Calculated properties

the cesium tin cadmium telluride Cs2SnCd2Te4 [No. 12] was studied in r2SCAN meta-GGA, where its average nearest-neighbor distance at the 14-coordinate Cs site equals 4.239 Å.